Simulation summary

Compound; Symmetry; Case; Functional; Remark; Result
Y3CuSiS7; P63; Mg on Y's site; DFT-HSE06; further charges may be stable; "(0/+) charge transition level above the VBM 0.03 eV; (0/+) charge transition level below the CBM 2.72 eV; (−/0) charge transition level above the VBM 0.46 eV; (−/0) charge transition level below the CBM 2.29 eV"
KSm(SO4)2·H2O(1 0 0) surface; P21/c; terminated by O (out of OH) over O (out of SO), S (out of SO), O, H (out of OH) and O; DFT-r2SCAN; -; surface formation energy 0.53 J m⁻²
MnNaF4(0 1 0) surface; P21/c; terminated by F over F; r2SCAN+U; -; vertical relaxation of surface fluorine (negative towards the centre of the slab) -0.45 Å
PdNaCl4; P21/c; -; r2SCAN+rVV10; -; "area-normalized exfoliation energy 13.7 meV/Å^2; exfoliation energy per atom 57 meV per atom; depth of the monolayer valence band maximum below the vacuum level 7.30 eV; monolayer electron affinity χ 6.28 eV"
DyRbS2; R-3m; native Rb interstitial (Rb_i); DFT-HSE06; 4f levels left out; "(0/+) charge transition level above the VBM 3.13 eV; (0/+) charge transition level below the CBM 0.06 eV"
LiCaUF8; I-4; (101) surface, ending in F over Li, from the bulk band edges; r2SCAN+U; -; E_vac − E_CBM 6.47 eV
CdAg2GeTe3Se; Cm; H at an interstitial site (H_i); DFT-HSE06; -; "(0/+) charge transition level above the VBM 0.63 eV; (0/+) charge transition level below the CBM 0.01 eV"
MgGeN2; I-42d; Ge-on-N antisite defect (GeN); DFT-HSE06; -; "(+/3+) charge transition level above the VBM 0.96 eV; (+/3+) charge transition level below the CBM 3.00 eV; (0/+) charge transition level above the VBM 1.54 eV; (0/+) charge transition level below the CBM 2.42 eV; (−/0) charge transition level above the VBM 2.74 eV; (−/0) charge transition level below the CBM 1.22 eV"
yttrium gallium garnet (Ga5Y3O12); -; Ga-site vacancy (VGa), site 24d at 0.38 0 0.25, in the growth that favours it most; r2SCAN with HSE06 band edges; -; defect formation energy with E_F halfway between the VBM and CBM 3.99 eV
Mg2CdO3; P-3m1; -; r2SCAN with HSE06 band edges; -; "p-type Fermi-level pinning energy relative to the valence band maximum 0.64 eV; n-type pinning energy below the conduction band minimum 0.33 eV"
Ag2W2O7; P-1; neutral Ag vacancy, site 2i at 0.22 0.83 0.54, Ag-rich; DFT-r2SCAN; -; energy of formation 1.23 eV
ZnNaP; P4/nmm; Zn-on-P antisite defect (ZnP), in the growth that favours it most; r2SCAN with HSE06 band edges; -; defect formation energy with E_F halfway between the VBM and CBM 2.09 eV